First-principles data

orthorhombic Au3In (Pmmn), (001) facet, 15.4 Å thick film
functional: r2SCAN+SOC
density of states within about 0.2 eV of the Fermi energy: 0.291 states/eV per atom